[MACE-MPA-0+D3(BJ) (machine-learned potential)] orthorhombic InGa₃AsBi₃ (Amm2), +1% biaxial strain parallel to (001), zero out-of-plane strain: strain energy = 1.966 meV atom⁻¹, average in-plane stress (tensile positive) = 0.995 GPa
[PBEsol] monoclinic Sr₂CaPbS₄ (P2/m): electron band mass = 0.46 mₑ
[PET-OMAD-S (machine-learned potential)] orthorhombic Hf₂NbAlC₄ (Pmmm): ΔHf = -0.51 eV/atom
[PET-MAD-S 1.6 (machine-learned potential)] trigonal AuSnSb (P3m1), at a pressure of 3 GPa (remark: doubtful: it relaxed to a cell whose proportions differ from the given one's by over 8%): wavenumber of the lowest-lying optical phonon at the Brillouin zone centre (negative if imaginary) = 83.34 cm^-1
[PBEsol] orthorhombic Mg₃ZnS₂Te₂ (Pmm2): Voigt–Reuss–Hill shear modulus = 15.52 GPa, polycrystalline Young's modulus (Hill) = 42.08 GPa, ν_VRH = 0.356, longitudinal sound velocity vl (polycrystalline) = 4.386 km s⁻¹, S-wave velocity of the polycrystalline material = 2.075 km s⁻¹
[HSE06] B19 VPt, uniaxial strain ∥ [001]: +4.5%: D(E) averaged from about 0.2 eV below to about 0.2 eV above EF = 0.831 states/eV per atom, average Fermi velocity = 4.013 10⁵ m/s, strain energy = 21.01 meV atom⁻¹, axial stress under uniaxial loading (tensile positive) = 10.30 GPa
[r2SCAN] monoclinic PbCd₃TeSSe₂ (Cm), lattice fixed to that of PbZn₃TeSSe₂: mean nearest-neighbour distance = 2.582 angstrom, average nearest-neighbor distance at the 4-coordinate Cd site = 2.606 angstrom
[r2SCAN] B20 RuGe (P2₁3), +1.5% isotropic strain within the (111) plane: strain energy = 7.665 meV atom⁻¹, average in-plane stress (tensile positive) = 5.555 GPa
[PBEsol] Mo2TiS5Se (Cm): D(E) averaged from about 0.2 eV below to about 0.2 eV above EF = 0.321 states/eV per atom
[LDA] trigonal CdZn₂S₃ (P3m1), +0.8% isotropic strain within the (11-20) plane: hole effective mass (harmonic mean over directions) = 0.415 mₑ, strain energy = 1.077 meV atom⁻¹, average in-plane stress (tensile positive) = 1.067 GPa
[PET-OMat-S (machine-learned potential)] Y2RuPdZn (Imm2): cell volume per atom = 20.4 Å³/atom
[HSE06] cubic Ca₂Rh (Fm-3m): D(E) averaged from about 0.2 eV below to about 0.2 eV above EF = 0.605 states/eV per atom, average Fermi velocity = 5.299 10⁵ m/s
[HSE06] cubic gallium arsenide, +3.6% uniaxial deformation along [111], cell otherwise fixed: calculated lowest direct bandgap = 0.968 eV, strain energy = 13.03 meV atom⁻¹, axial stress under uniaxial loading (tensile positive) = 5.052 GPa [experiment: unstrained GaAs (zincblende, F-43m): band gap = 1.42 eV (298 K)]
[r2SCAN] TiZrSnC (P63mc), on the lattice of ScZrSnC: phonon-induced electrical resistivity parallel to the basal plane at 300 K = 18.73 uOhm cm, ρph(300 K) along c = 66.67 uOhm cm, λ = 0.431, electron mean free path at 300 K = 5.858 nm
[PBEsol] tetragonal Ag₂AuAsSe₄ (I-4): cell volume per atom = 25.2 Å³/atom
[PBEsol] rhombohedral InAl₂ (R-3m): bulk elastic modulus = 51 GPa